DFT results

## CrBi3As (P4/nmm)
r²SCAN+rVV10 results
calculated bandgap energy: 0.0 eV

## Cs4Ag2VPS8 (P-1)
HSE results
net magnetization: 0.0 μB/atom

## NaCaSb (P-62m)
HSE results
calculated direct band gap: 1.49 eV

## MnFeSi5 (Cmmm)
r²SCAN results
mean atomic volume: 13 Å³/atom

## AgCrF7 (C2/m)
r²SCAN+U+rVV10 results
G-modulus: 6 GPa
Young's modulus: 17 GPa

## Re2FeB (10-11) surface (P6_3/mmc)
r²SCAN results
E_surf: 2.2 J m⁻²

## IrP2 (P2_1/c)
r²SCAN+rVV10 results
heat of formation: -0.8 eV per atom

## RuTe (Cm)
the learned potential PET-MAD, at its own relaxed structure and not DFT's results
V0 (MLIP-relaxed structure): 20.69 Å³/atom
E_f (MLIP energies, MLIP-relaxed geometries): -0.114 eV per atom
MLIP energy above competing phases (MLIP-relaxed structures): 182 meV per atom

## hexagonal Ge2Sb2Te5 (P-3m1), start: HSE06
G₀W₀@HSE06 with spin-orbit coupling results
E_inv (G0W0, negative for inverted bands): -0.95 eV

## CuO (Cc)
r²SCAN+U, by a search for non-collinear orders results
net magnetic moment (non-collinear calculation): 0.00 μB per formula unit

## Ba3YWAs5 (C2/c)
r²SCAN results
net magnetization: 0.0 μB/atom

## ZnHfO3 (Pca2_1)
r²SCAN results
mean atomic volume: 11 Å³/atom

## In2TaO5 (Cmmm)
r²SCAN results
mean atomic volume: 16 Å³/atom

## ScW2Re2C4 (P-3m1)
r²SCAN, harmonic results
lowest Γ-point optical phonon frequency (r2SCAN, negative if imaginary): 85 1/cm
r2SCAN maximum zone-center phonon frequency without the nonanalytic correction: 796 1/cm
r2SCAN minimum phonon frequency ω_min over cell-doubling modes (< 0 if imaginary): 43 1/cm
largest imaginary phonon frequency (r2SCAN, given as negative, 0 if none): 0 1/cm
ω_max (r2SCAN): 796 1/cm
r²SCAN mean phonon frequency: 398 1/cm

## L21 Ti2FeAl
GGA-PBEsol results
highest magnetic moment on any atom: 1.18 μ_B
net magnetization: 0.00 T
absolute spin polarisation at the Fermi level: 0.00 %
energy of the lowest non-ferromagnetic order relative to the ferromagnetic state: -9 meV per magnetic atom

## Mn2CoZn (P4mm)
r²SCAN results
mean atomic volume: 13 Å³/atom

## Ga8As7N (F-43m)
r²SCAN results
mean atomic volume: 21 Å³/atom

## Nb8C (P2_1/m)
r²SCAN results
heat of formation: -0.2 eV per atom

## Li4FeNbSi2O9(O2) (Pm)
r²SCAN results
ρ_calc: 3.46 g/cm^3
cohesive energy: 5.46 eV per atom

## MnFe3F12 (C2/c)
r²SCAN+U results
heat of formation: -2.7 eV per atom

## Cu2Ge2Te3 (C222_1)
r²SCAN+rVV10 results
heat of formation: -0.1 eV per atom

## GdInO2 (P-1)
r²SCAN results
remark: the magnetic order is undecided
net magnetization: 0.0 μB/atom

## FeNi2Ge3 (031) surface (Pnma)
GGA-PBEsol results
E_surf: 1.6 J m⁻²

## NbFe2C2 (P-1)
r²SCAN+rVV10 results
bulk modulus: 160 GPa

## CuFeO2 (P3m1)
r²SCAN+U results
stabilization energy of the most stable spin configuration found, collinear or not, relative to the trial's own configuration: 10.5 meV per magnetic atom
non-collinear energy gain ΔE at fixed cell and atomic positions: 12.6 meV per magnetic atom
angle between the closest noncollinear magnetic moments: 120 degrees
noncollinear stabilization energy relative to the most stable collinear configuration: 10.5 meV per magnetic atom
E(lowest coplanar or collinear) − E(noncoplanar): 0.0 meV per magnetic atom
energy of the FM state above the lowest magnetic order (collinear or noncollinear): 126 meV per magnetic atom

## HfOS (P2_13)
HSE results
calculated direct band gap: 4.78 eV
calculated band gap with SOC: 3.89 eV

## ZnGa2TiO6 (Pna21)
r²SCAN results
net magnetization: 0.0 μB/atom

## CaRu2Se5 (Pca2_1)
r²SCAN results
ρ_calc: 6.53 g/cm^3
formation energy with respect to competing phases: 65 meV per atom
cohesive energy: 4.32 eV per atom

## V33Cr3B16As6 (C2)
r²SCAN results
ρ_calc: 6.48 g/cm^3
formation energy with respect to competing phases: 21 meV per atom
cohesive energy: 5.58 eV per atom
density of states at the Fermi level: 0.36 per eV per atom

## Fe4TlSb12 skutterudite
r²SCAN results
calculated bandgap energy: 0.0 eV

## Ba3Fe4Zn2As4P2 (I-4m2)
r²SCAN results
net magnetization: 0.0 μB/atom

## Cr2V3N3 (I4/mmm)
r²SCAN results
remark: the magnetic order is undecided
highest magnetic moment on any atom: 1.71 μ_B
net magnetization: 0.00 T
absolute spin polarisation at the Fermi level: 0.00 %